DFT results

An O atom (bonded to 1 H at 0.99 Å, 1 Ga at 1.91 Å and 1 Zn at 1.98 Å; bonded to the added H; 1.5 Å into the amorphous InGaZnO4 from the interface) at Fe on Ga's site with added H (charge +1; spin moment 5 μB; 1.6 Å into the amorphous InGaZnO4 from the interface) in a stack of bilayer of a-Al$_2$O$_3$ on top of a-InGaZnO$_4$ was studied in PBEsol ΔSCF on HSE06 geometries (remark: atoms' shifts narrowly missed their lab check; one small model of the interface; the mean of any spin-split line), where its defect-induced shift in the O 1s binding energy of the same atom equals 2.22 eV.
An O atom (bonded to 1 H at 0.97 Å, 1 Ga at 1.83 Å and 1 In at 2.23 Å; bonded to the added H; 2.0 Å into the amorphous InGaZnO4 from the interface) at an O vacancy with added H (charge +3; 2.4 Å into the amorphous InGaZnO4 from the interface) in a stack of amorphous SiO2 on amorphous InGaZnO4 (model 2) was studied in r2SCAN ΔSCF on HSE06 geometries (remark: atoms' shifts narrowly missed their lab check; one small model of the interface; includes a wider rearrangement of the stack; an unsure alignment; atoms move off their sites; the passivant doesn't stay bonded at the defect), where its O 1s binding energy shift relative to the average inside the defect-free amorphous InGaZnO$_4$ equals 1.95 eV.
An O atom (neighbours Zn at 1.91 Å (which has 4 O), Zn at 1.93 Å (4 O), Zn at 1.97 Å (4 O), In at 2.27 Å (6 O); 3.56 Å from the defect) at an O vacancy holding one H (charge +1; as H on metal; the missing O was bonded to 1 In and 3 Zn; nearest metals In at 1.8 Å, Zn at 2.1 Å, Zn at 2.2 Å, Zn at 2.2 Å and In at 3.3 Å) in amorphous oxide of In and Zn in the atomic ratio 1:3 was studied in LAK ΔSCF on r2SCAN geometries (remark: not checked against measurements; a learned potential made the glass; without the cell's charged background, about 0.2 eV higher per unit of positive charge), where its ΔBE(O 1s) relative to the O mean in the defect-free film equals -0.27 eV.
An O atom (of a hydroxyl; neighbours Zn at 1.99 Å (which has 4 O), In at 2.27 Å (6 O), In at 2.36 Å (6 O); H at 0.967 Å; 0.97 Å from the defect) at interstitial H (charge +1; as a hydroxyl; nearest metals Zn at 2.4 Å, In at 2.6 Å, In at 2.7 Å, Zn at 2.9 Å and Zn at 3.0 Å) in amorphous In-Ga-Zn oxide (In:Ga:Zn = 1:1:2) was studied in LAK ΔSCF on r2SCAN geometries (remark: a learned potential made the glass; without the cell's charged background, about 0.2 eV higher per unit of positive charge), where its ΔBE(O 1s) relative to the O mean in the defect-free film equals 1.93 eV.
An O atom (bonded to 1 H at 0.96 Å, 1 Zn at 2.14 Å and 2 Hf at 2.15 to 2.76 Å; bonded to the added H; 1.0 Å into the amorphous HfO2 from the interface) at interstitial H (charge +1; 0.2 Å into the amorphous HfO2 from the interface) in a stack of bilayer of a-HfO$_2$ on top of a-In$_3$GaZn$_2$O$_8$ was studied in r2SCAN ΔSCF on HSE06 geometries (remark: atoms' shifts narrowly missed their lab check; one small model of the interface), where its O 1s binding energy shift relative to the average inside the defect-free amorphous HfO$_2$ equals 1.91 eV.
Within r2SCAN ΔSCF on r2SCAN+rVV10 geometries, an O atom (in a molecule with no bond to the surface; bonded to S; one of 2 alike) of intact adsorbed MeSO3H on α-cristobalite SiO2(101) with 2.4 OSiMe3 and 2.4 OH per nm² (coverage 0.61 per nm²) (remark: not checked against measurements; one of several forms of this termination) is found to have an O 1s binding energy shift relative to O bonded to S in gas-phase methanesulfonic acid of -1.20 eV, an initial-state part of the O 1s shift (relative to O bonded to S in gaseous MeSO3H) of -0.27 eV and a final-state (screening) part of the O 1s shift (relative to O bonded to S in gaseous MeSO3H) of -0.93 eV.
An O atom (neighbours In at 2.08 Å (which has 5 O), In at 2.20 Å (6 O), In at 2.29 Å (5 O), In at 2.45 Å (6 O); 2.32 Å from the defect) at an O vacancy (charge +2; the missing O was bonded to 4 In; nearest metals In at 2.5 Å, In at 2.5 Å, In at 2.5 Å, In at 2.7 Å and In at 3.5 Å) in amorphous In$_2$O$_3$ was studied in r2SCAN ΔSCF (remark: not checked against measurements; a learned potential made the glass; without the cell's charged background, about 0.2 eV higher per unit of positive charge), where its ΔBE(O 1s) relative to the O mean in the defect-free film equals 0.10 eV.
Within r2SCAN ΔSCF on HSE06 geometries, an O atom (bonded to 2 Hf at 2.06 to 2.15 Å and 1 Zr at 2.11 Å; 2.8 Å from the defect's centre; 2.0 Å into the orthorhombic Hf0.5Zr0.5O2 from the interface) at an O vacancy with added 2 F (charge +1; spin moment 1 μB; at the interface) in a stack of o-phase Hf$_{0.5}$Zr$_{0.5}$O$_2$(100) on an amorphous SiO$_2$ layer (remark: atoms' shifts narrowly missed their lab check; one small model of the interface; the alloy is an ordered stand-in; the mean of any spin-split line) is found to have a defect-induced shift in the O 1s binding energy of the same atom of 0.19 eV.
An O atom (of a hydroxyl; neighbours In at 2.12 Å (which has 5 O), In at 2.25 Å (6 O), In at 2.44 Å (6 O); H at 1.042 Å; 1.04 Å from the defect) at interstitial H (charge +1; as a hydroxyl; nearest metals In at 2.6 Å, In at 2.6 Å, In at 2.7 Å, In at 2.7 Å and In at 2.8 Å) in non-crystalline In–Ga–Zn oxide with [In]:[Ga]:[Zn] = 5:1:3 was studied in HSE06 ΔSCF on r2SCAN geometries (remark: a learned potential made the glass; without the cell's charged background, about 0.2 eV higher per unit of positive charge), where its ΔBE(O 1s) relative to the O mean in the defect-free film equals 1.00 eV.
Within HSE06 ΔSCF on r2SCAN geometries, an O atom (neighbours Ga at 1.84 Å (which has 4 O), Zn at 1.93 Å (4 O), In at 2.21 Å (6 O); 3.0 Å from the defect) at an O vacancy (charge +2; the missing O was bonded to 1 Ga and 3 Zn; nearest metals Zn at 2.0 Å, Zn at 2.0 Å, Ga at 2.2 Å, Zn at 2.8 Å and Ga at 3.0 Å) in non-crystalline In–Ga–Zn oxide with [In]:[Ga]:[Zn] = 1:3:6 (remark: not checked against measurements; a learned potential made the glass; includes a lasting rearrangement of the glass; without the cell's charged background, about 0.2 eV higher per unit of positive charge) is found to have a ΔBE(O 1s) relative to the O mean in the defect-free film of -0.44 eV.
An O atom (bonded to 1 Si at 1.59 Å and 1 Hf at 1.99 Å with an angle of 141°; 4.6 Å from the defect's centre; 1.3 Å into the amorphous SiO2 from the interface) at an O vacancy (charge -1; spin moment 1 μB; 0.6 Å into the amorphous SiO2 from the interface) in a stack of m-HfO$_2$(001)/a-SiO$_2$ heterostructure was studied in PBEsol ΔSCF on HSE06 geometries (remark: atoms' shifts narrowly missed their lab check; one small model of the interface; the mean of any spin-split line; includes this model's interface dipole), where its O 1s CLS vs. the average BE in the defect-free m-HfO$_2$ interior equals -0.33 eV.
Within RPBE ΔSCF on r2SCAN+rVV10 geometries, an O atom (in C2CoNO3; bonded to C; O-C 1.14 Å) of reacted Co(CO)3(NO) (split into C2CoNO3 (on Ir) and CO (on Ir)) on clean Ir(111) (surface coverage 0.98 nm⁻²) (remark: not checked against measurements; other products may be lower; a charge-transfer final state, so the main line may lie higher) is found to have an O 1s binding energy shift relative to O bonded to C in gas-phase Co(CO)$_3$(NO) (work function of the adsorbate-free surface added) of -2.40 eV.
Within PBEsol ΔSCF on HSE06 geometries, an O atom (bonded to 3 Hf at 1.99 to 2.19 Å; 2.8 Å from the defect's centre; 2.9 Å into the amorphous HfO2 from the SiO2/HfO2 interface nearest the channel's upper face) at an O vacancy (charge 0; 4.5 Å into the amorphous HfO2 from the SiO2/HfO2 interface nearest the channel's upper face) in a stack of film of HfO$_2$ on SiO$_2$-covered Si(001) (remark: atoms' shifts narrowly missed their lab check; one small model of the interface; a final state kept from drawing electrons into an empty level; includes this model's interface dipole) is found to have an O 1s CLS vs. the average BE in the interior of the defect-free a-SiO$_2$ layer atop the channel of -1.43 eV, a ΔE$_{IS}$(O 1s) relative to the mean line in defect-free amorphous SiO$_2$ on the channel's upper face of -0.12 eV and a ΔE$_{FS}$(O 1s) relative to the mean line in defect-free amorphous SiO$_2$ on the channel's upper face of -1.31 eV.
An O atom (bonded to 2 Si at 1.61 to 1.62 Å with an angle of 132°; 4.5 Å from the defect's centre; 0.5 Å into the amorphous SiO2 from the interface) at In on Si's site with added H (charge 0; 3.2 Å into the Si from the interface) in a stack of SiO$_2$ film on the Si(001) substrate was studied in r2SCAN ΔSCF on HSE06 geometries (remark: atoms' shifts narrowly missed their lab check; one small model of the interface), where its O 1s binding energy shift relative to the average inside the defect-free amorphous SiO$_2$ equals -0.87 eV.
Within r2SCAN ΔSCF, an O atom (neighbours In at 2.15 Å (which has 5 O), In at 2.16 Å (5 O), In at 2.16 Å (4 O), In at 2.52 Å (5 O); 2.48 Å from the defect) at an O vacancy holding one H (charge -1; as H on metal; the missing O was bonded to 3 In and 1 Ga; nearest metals In at 1.8 Å, Ga at 1.9 Å, In at 2.4 Å, In at 2.8 Å and In at 3.4 Å) in non-crystalline In–Ga–Zn oxide with [In]:[Ga]:[Zn] = 10:1:1 (remark: not checked against measurements; a learned potential made the glass; it may ionize in a larger cell; metals trap two of the electrons, and in HSE06 such forms are almost never as stable as charge +1; without the cell's charged background, about 0.2 eV higher per unit of positive charge) is found to have a ΔBE(O 1s) relative to the O mean in the defect-free film of -0.23 eV.
An O atom (neighbours Ga at 1.82 Å (which has 4 O), Ga at 1.87 Å (4 O), In at 2.24 Å (6 O); 2.72 Å from the defect) at an O vacancy holding one H (charge +1; as H on metal; the missing O was bonded to 2 Ga and 1 Zn; nearest metals Ga at 1.6 Å, Zn at 2.6 Å, Ga at 2.7 Å, Ga at 2.9 Å and Ga at 3.1 Å) in non-crystalline In–Ga–Zn oxide with [In]:[Ga]:[Zn] = 1:2:1 was studied in LAK ΔSCF on r2SCAN geometries (remark: not checked against measurements; a learned potential made the glass; without the cell's charged background, about 0.2 eV higher per unit of positive charge), where its ΔBE(O 1s) relative to the O mean in the defect-free film equals 0.55 eV.